Relaxed structures from a DFT study of C substituting for Si at the coincidence interface of C54 TiSi2(001) with Ta-terminated WC-type TaN(0001)

They can include metastable forms and reference structures, such as a clean host or a free molecule. Learned potentials proposed many of the starting structures, and made any amorphous part.

A slab (CN57Si83Ta76Ti42), relaxed in r2SCAN with the first 59 atoms held:
259
Lattice="11.873 4.1324 0 2.3153 12.3972 0 0 0 34.83" pbc="T T F"
N 11.844 4.145 13.745
N 8.96 4.377 13.738
N 6.085 4.59 13.733
N 10.556 6.762 13.746
N 7.686 6.989 13.722
N 4.837 7.207 13.717
N 1.982 7.398 13.747
N 12.201 9.172 13.735
N 6.466 9.595 13.705
N 3.54 9.807 13.711
N 9.671 14.342 13.713
N 4.454 2.196 13.775
N 1.575 2.393 13.783
N 3.201 4.788 13.755
N 9.325 9.377 13.777
N 10.945 11.767 13.788
N 8.063 11.978 13.762
N 5.159 12.203 13.761
N 12.563 14.166 13.763
Ta 7.452 3.585 15.12
Ta 4.952 8.907 15.101
Ta 4.6 3.892 15.247
Ta 1.677 4.059 15.21
Ta 11.893 5.793 15.221
Ta 8.993 6.063 15.205
Ta 6.201 6.26 15.228
Ta 3.402 6.442 15.21
Ta 10.73 8.451 15.205
Ta 7.803 8.623 15.22
Ta 2.095 9.028 15.248
Ta 12.369 10.837 15.216
Ta 6.556 11.261 15.179
Ta 3.634 11.432 15.209
Ta 11.091 13.462 15.218
Ta 8.157 13.649 15.183
Ta 2.965 1.464 15.34
Ta 9.436 11.041 15.331
Ta 12.641 15.888 15.252
Si 10.111 5.504 17.448
Si 2.297 7.098 17.423
Si 11.968 9.564 17.449
Si 7.32 9.838 17.435
Si 5.025 10.939 17.399
Si 9.688 13.972 17.405
Si 5.088 2.686 17.46
Si 5.08 5.472 17.479
Si 7.348 7.04 17.46
Si 12.4 7.008 17.458
Ti 7.539 4.386 17.619
Ti 4.884 8.118 17.614
Si 2.646 9.87 17.597
Si 12.076 15.005 17.581
Ti 2.792 4.176 17.679
Ti 9.619 8.371 17.657
Ti 11.904 12.332 17.666
Ti 2.766 12.532 17.655
Ti 7.364 12.45 17.655
Si 2.771 1.491 17.88
Si 9.625 11.016 17.877
Ta 2.973 1.469 6.51
Ta 7.47 3.642 6.503
Ta 4.588 3.86 6.507
Ta 1.707 4.078 6.51
Ta 11.966 5.819 6.509
Ta 9.086 6.036 6.504
Ta 6.204 6.253 6.501
Ta 3.323 6.47 6.504
Ta 10.701 8.429 6.508
Ta 7.821 8.647 6.503
Ta 4.939 8.864 6.5
Ta 2.058 9.081 6.504
Ta 12.316 10.82 6.508
Ta 9.436 11.039 6.509
Ta 6.555 11.258 6.506
Ta 3.674 11.475 6.506
Ta 11.05 13.43 6.507
Ta 8.169 13.648 6.508
Ta 12.666 15.823 6.506
N 4.471 2.192 7.983
N 1.591 2.411 7.985
N 11.849 4.152 7.981
N 8.969 4.368 7.977
N 6.086 4.585 7.976
N 3.206 4.802 7.981
N 10.585 6.762 7.981
N 7.704 6.979 7.975
N 4.822 7.195 7.974
N 1.941 7.413 7.979
N 12.2 9.153 7.983
N 9.32 9.373 7.981
N 6.439 9.59 7.975
N 3.556 9.807 7.976
N 10.934 11.763 7.983
N 8.055 11.981 7.982
N 5.172 12.2 7.981
N 12.549 14.155 7.979
N 9.668 14.371 7.98
Ta 2.971 1.469 9.411
Ta 7.468 3.642 9.397
Ta 4.586 3.859 9.404
Ta 1.706 4.077 9.408
Ta 11.964 5.819 9.407
Ta 9.084 6.036 9.399
Ta 6.204 6.253 9.395
Ta 3.322 6.469 9.399
Ta 10.7 8.429 9.405
Ta 7.821 8.647 9.398
Ta 4.939 8.864 9.392
Ta 2.058 9.08 9.4
Ta 12.316 10.82 9.406
Ta 9.436 11.039 9.409
Ta 6.554 11.258 9.401
Ta 3.672 11.475 9.401
Ta 11.05 13.429 9.404
Ta 8.168 13.647 9.404
Ta 12.665 15.823 9.402
N 4.823 7.195 10.845
N 6.442 9.592 10.847
N 3.555 9.808 10.849
N 4.466 2.191 10.867
N 1.59 2.409 10.869
N 11.846 4.152 10.86
N 8.968 4.368 10.852
N 6.084 4.584 10.852
N 3.205 4.799 10.859
N 10.582 6.762 10.859
N 7.703 6.98 10.851
N 1.944 7.412 10.858
N 12.2 9.154 10.862
N 9.322 9.376 10.861
N 10.935 11.761 10.865
N 8.057 11.98 10.861
N 5.171 12.204 10.863
N 12.551 14.155 10.859
N 9.668 14.368 10.854
Ta 2.965 1.468 12.335
Ta 7.467 3.639 12.291
Ta 4.583 3.856 12.313
Ta 1.704 4.075 12.317
Ta 11.957 5.819 12.316
Ta 9.082 6.037 12.303
Ta 6.2 6.252 12.294
Ta 3.327 6.464 12.304
Ta 10.699 8.433 12.312
Ta 7.825 8.654 12.299
Ta 4.942 8.866 12.281
Ta 2.059 9.081 12.308
Ta 12.321 10.821 12.314
Ta 9.443 11.039 12.332
Ta 6.557 11.261 12.303
Ta 3.67 11.477 12.304
Ta 11.054 13.424 12.311
Ta 8.168 13.643 12.307
Ta 12.662 15.821 12.311
Ti 3.791 6.25 19.616
Ti 8.615 6.256 19.612
Si 8.685 3.511 19.706
Si 6.184 4.848 19.685
Si 10.968 4.833 19.716
Si 1.404 4.872 19.698
Si 11 7.625 19.672
Si 6.23 7.66 19.693
Si 3.725 8.994 19.704
Ti 6.155 10.381 19.703
Si 13.294 11.803 19.722
Ti 8.562 14.522 19.712
Ti 1.458 2.143 19.808
Si 3.915 3.475 19.787
Si 8.491 9.033 19.774
Ti 10.948 10.356 19.79
Si 3.853 11.779 19.8
Si 8.533 11.793 19.829
Si 6.189 13.106 19.84
Si 10.861 13.127 19.802
Ti 13.298 14.518 19.769
Si 3.788 4.881 21.845
Si 8.545 4.878 21.818
Ti 6.202 6.247 21.836
Ti 10.975 6.247 21.849
Si 3.844 7.629 21.817
Si 8.605 7.625 21.829
Si 1.449 0.721 21.913
Ti 3.845 2.127 21.933
Si 1.507 3.547 21.904
Si 6.265 3.534 21.862
Ti 1.435 6.254 21.864
Si 6.122 8.974 21.86
Si 10.905 8.956 21.879
Ti 3.793 10.359 21.889
Ti 8.535 10.382 21.92
Si 6.198 11.742 21.922
Si 10.945 11.773 21.885
Si 13.264 13.127 21.872
Si 8.515 13.153 21.901
Ti 10.913 14.545 21.89
Si 13.325 15.907 21.875
Si 4.966 6.957 23.949
Si 0.301 1.449 24.02
Si 7.359 2.821 24.027
Ti 5.016 4.194 23.987
Ti 9.766 4.199 23.967
Si 2.671 5.554 24.018
Si 7.411 5.57 24.01
Si 9.726 6.913 23.951
Ti 2.627 8.306 23.971
Ti 7.388 8.315 23.986
Ti 12.127 8.312 24.014
Si 5.043 9.71 24.015
Si 9.795 9.703 23.978
Si 2.581 11.086 24.01
Si 12.097 11.059 23.988
Ti 4.98 12.44 24.037
Ti 9.735 12.451 24.001
Si 7.373 13.782 24.021
Si 12.143 13.842 23.981
Si 2.61 2.804 24.064
Si 7.326 11.057 24.085
Si 2.543 1.417 26.136
Si 5.065 2.734 26.058
Si 9.719 5.58 26.102
Si 5.044 5.679 26.054
Si 2.604 6.91 26.115
Si 7.387 6.905 26.102
Ti 9.757 8.321 26.081
Si 2.614 9.696 26.084
Si 12.199 9.712 26.128
Si 9.729 11.051 26.114
Ti 12.138 12.45 26.13
Si 9.78 13.811 26.121
Si 12.047 15.226 26.084
Si 12.065 6.968 26.157
Ti 4.992 8.339 26.195
Si 7.453 9.672 26.192
Si 5.001 11.071 26.218
Ti 2.568 12.452 26.204
Ti 2.674 4.16 26.257
Ti 7.311 4.188 26.253
Ti 7.354 12.486 26.26
Si 3.785 1.886 28.105
Si 4.859 4.171 28.079
Si 10.709 4.921 28.224
Ti 8.537 6.332 28.235
Ti 4.018 6.554 28.2
Si 1.595 7.599 28.244
Ti 11.002 10.442 28.24
Si 8.72 11.619 28.24
Si 10.867 13.133 28.213
Ti 13.258 14.54 28.154
Ti 1.259 2.04 28.293
Si 8.72 3.368 28.285
Si 1.258 4.85 28.27
Si 10.91 7.734 28.283
C 5.088 8.311 28.343
Ti 6.132 10.04 28.288
Si 4.054 11.785 28.348
Ti 8.648 14.474 28.265
Si 8.695 8.995 28.37
Si 3.535 9.276 28.357
Si 6.894 4.537 29.167

A slab (N57Si84Ta76Ti42), relaxed in r2SCAN with the first 59 atoms held:
259
Lattice="11.873 4.1324 0 2.3153 12.3972 0 0 0 34.83" pbc="T T F"
N 11.844 4.145 13.745
N 8.96 4.377 13.738
N 6.085 4.59 13.733
N 10.556 6.762 13.746
N 7.686 6.989 13.722
N 4.837 7.207 13.717
N 1.982 7.398 13.747
N 12.201 9.172 13.735
N 6.466 9.595 13.705
N 3.54 9.807 13.711
N 9.671 14.342 13.713
N 4.454 2.196 13.775
N 1.575 2.393 13.783
N 3.201 4.788 13.755
N 9.325 9.377 13.777
N 10.945 11.767 13.788
N 8.063 11.978 13.762
N 5.159 12.203 13.761
N 12.563 14.166 13.763
Ta 7.452 3.585 15.12
Ta 4.952 8.907 15.101
Ta 4.6 3.892 15.247
Ta 1.677 4.059 15.21
Ta 11.893 5.793 15.221
Ta 8.993 6.063 15.205
Ta 6.201 6.26 15.228
Ta 3.402 6.442 15.21
Ta 10.73 8.451 15.205
Ta 7.803 8.623 15.22
Ta 2.095 9.028 15.248
Ta 12.369 10.837 15.216
Ta 6.556 11.261 15.179
Ta 3.634 11.432 15.209
Ta 11.091 13.462 15.218
Ta 8.157 13.649 15.183
Ta 2.965 1.464 15.34
Ta 9.436 11.041 15.331
Ta 12.641 15.888 15.252
Si 10.111 5.504 17.448
Si 2.297 7.098 17.423
Si 11.968 9.564 17.449
Si 7.32 9.838 17.435
Si 5.025 10.939 17.399
Si 9.688 13.972 17.405
Si 5.088 2.686 17.46
Si 5.08 5.472 17.479
Si 7.348 7.04 17.46
Si 12.4 7.008 17.458
Ti 7.539 4.386 17.619
Ti 4.884 8.118 17.614
Si 2.646 9.87 17.597
Si 12.076 15.005 17.581
Ti 2.792 4.176 17.679
Ti 9.619 8.371 17.657
Ti 11.904 12.332 17.666
Ti 2.766 12.532 17.655
Ti 7.364 12.45 17.655
Si 2.771 1.491 17.88
Si 9.625 11.016 17.877
Ta 2.973 1.469 6.51
Ta 7.47 3.642 6.503
Ta 4.588 3.86 6.507
Ta 1.707 4.078 6.51
Ta 11.966 5.819 6.509
Ta 9.086 6.036 6.504
Ta 6.204 6.253 6.501
Ta 3.323 6.47 6.504
Ta 10.701 8.429 6.508
Ta 7.821 8.647 6.503
Ta 4.939 8.864 6.5
Ta 2.058 9.081 6.504
Ta 12.316 10.82 6.508
Ta 9.436 11.039 6.509
Ta 6.555 11.258 6.506
Ta 3.674 11.475 6.506
Ta 11.05 13.43 6.507
Ta 8.169 13.648 6.508
Ta 12.666 15.823 6.506
N 4.471 2.192 7.983
N 1.591 2.411 7.985
N 11.849 4.152 7.981
N 8.969 4.368 7.977
N 6.086 4.585 7.976
N 3.206 4.802 7.981
N 10.585 6.762 7.981
N 7.704 6.979 7.975
N 4.822 7.195 7.974
N 1.941 7.413 7.979
N 12.2 9.153 7.983
N 9.32 9.373 7.981
N 6.439 9.59 7.975
N 3.556 9.807 7.976
N 10.934 11.763 7.983
N 8.055 11.981 7.982
N 5.172 12.2 7.981
N 12.549 14.155 7.979
N 9.668 14.371 7.98
Ta 2.971 1.469 9.411
Ta 7.468 3.642 9.397
Ta 4.586 3.859 9.404
Ta 1.706 4.077 9.408
Ta 11.964 5.819 9.407
Ta 9.084 6.036 9.399
Ta 6.204 6.253 9.395
Ta 3.322 6.469 9.399
Ta 10.7 8.429 9.405
Ta 7.821 8.647 9.398
Ta 4.939 8.864 9.392
Ta 2.058 9.08 9.4
Ta 12.316 10.82 9.406
Ta 9.436 11.039 9.409
Ta 6.554 11.258 9.401
Ta 3.672 11.475 9.401
Ta 11.05 13.429 9.404
Ta 8.168 13.647 9.404
Ta 12.665 15.823 9.402
N 4.823 7.195 10.845
N 6.442 9.592 10.847
N 3.555 9.808 10.849
N 4.466 2.191 10.867
N 1.59 2.409 10.869
N 11.846 4.152 10.86
N 8.968 4.368 10.852
N 6.084 4.584 10.852
N 3.205 4.799 10.859
N 10.582 6.762 10.859
N 7.703 6.98 10.851
N 1.944 7.412 10.858
N 12.2 9.154 10.862
N 9.322 9.376 10.861
N 10.935 11.761 10.864
N 8.057 11.98 10.861
N 5.171 12.204 10.863
N 12.551 14.155 10.859
N 9.668 14.368 10.854
Ta 2.965 1.468 12.335
Ta 7.467 3.639 12.291
Ta 4.583 3.855 12.313
Ta 1.704 4.075 12.317
Ta 11.957 5.819 12.316
Ta 9.082 6.037 12.303
Ta 6.2 6.252 12.294
Ta 3.327 6.464 12.304
Ta 10.699 8.433 12.312
Ta 7.825 8.654 12.299
Ta 4.942 8.866 12.281
Ta 2.059 9.081 12.308
Ta 12.321 10.821 12.314
Ta 9.443 11.039 12.332
Ta 6.557 11.261 12.303
Ta 3.67 11.477 12.304
Ta 11.054 13.424 12.311
Ta 8.168 13.643 12.307
Ta 12.662 15.821 12.311
Ti 3.791 6.247 19.616
Ti 8.612 6.255 19.624
Si 8.689 3.517 19.709
Si 6.183 4.847 19.69
Si 10.972 4.841 19.721
Si 1.402 4.871 19.695
Si 11 7.625 19.677
Si 6.228 7.655 19.697
Si 3.727 8.988 19.7
Ti 6.155 10.377 19.701
Si 13.292 11.801 19.72
Ti 8.566 14.523 19.713
Ti 1.46 2.147 19.801
Si 3.919 3.476 19.785
Si 8.489 9.025 19.781
Ti 10.945 10.354 19.793
Si 3.854 11.782 19.787
Si 8.535 11.793 19.832
Si 6.193 13.111 19.835
Si 10.866 13.126 19.805
Ti 13.3 14.521 19.77
Si 3.789 4.875 21.843
Si 8.537 4.876 21.848
Ti 6.208 6.242 21.844
Si 3.852 7.624 21.814
Si 1.45 0.725 21.891
Ti 3.849 2.128 21.928
Si 1.505 3.545 21.899
Si 6.276 3.534 21.874
Ti 1.44 6.248 21.858
Ti 10.964 6.255 21.861
Si 8.608 7.625 21.855
Si 6.136 8.969 21.86
Si 10.897 8.957 21.887
Ti 3.796 10.364 21.865
Ti 8.545 10.379 21.926
Si 6.2 11.743 21.903
Si 10.947 11.773 21.888
Si 13.27 13.124 21.864
Si 8.519 13.155 21.908
Ti 10.911 14.548 21.89
Si 13.316 15.914 21.878
Si 4.964 6.923 23.943
Si 0.306 1.448 23.987
Ti 5.012 4.192 23.99
Ti 9.778 4.203 23.998
Si 2.667 5.554 24.025
Si 9.71 6.915 24.006
Ti 2.628 8.305 23.963
Ti 7.366 8.301 24.012
Ti 12.13 8.305 24.009
Si 5.029 9.727 23.977
Si 9.785 9.675 24.016
Si 12.1 11.037 23.968
Si 2.584 11.064 23.984
Si 7.339 11.099 24.048
Ti 4.986 12.461 24.004
Ti 9.748 12.455 24.009
Si 7.39 13.818 24.026
Si 12.141 13.843 23.961
Si 2.62 2.81 24.058
Si 7.368 2.826 24.061
Si 7.429 5.575 24.053
Si 2.578 1.402 26.118
Si 5.137 2.789 26.074
Si 5.044 5.672 26.105
Si 2.572 6.94 26.108
Si 12.133 6.924 26.119
Ti 4.983 8.328 26.075
Si 2.675 9.69 26.09
Si 7.378 9.734 26.125
Si 12.168 9.691 26.126
Si 9.712 11.051 26.131
Ti 2.581 12.439 26.124
Ti 12.129 12.441 26.056
Si 12.123 15.172 26.1
Si 9.767 5.55 26.169
Si 7.286 6.945 26.239
Ti 9.737 8.307 26.191
Si 4.968 11.089 26.159
Ti 7.368 12.507 26.247
Si 9.848 13.799 26.163
Ti 2.703 4.168 26.255
Ti 7.352 4.202 26.322
Si 3.864 2.085 28.033
Si 5.044 4.33 28.134
Si 1.323 4.922 28.244
Si 11.127 7.566 28.241
Si 8.344 9.058 28.248
Si 3.956 9.172 28.239
Ti 10.898 10.287 28.243
Ti 6.224 10.522 28.25
Ti 13.381 14.415 28.217
Ti 1.367 1.999 28.275
Si 8.852 3.266 28.302
Si 10.875 4.814 28.257
Ti 8.632 6.359 28.303
Ti 3.744 6.497 28.27
Si 8.727 11.711 28.254
Si 13.179 11.717 28.255
Si 3.873 11.752 28.267
Si 11.032 12.985 28.301
Ti 8.727 14.486 28.292
Si 6.072 7.852 28.417
Si 7.133 4.491 29.233
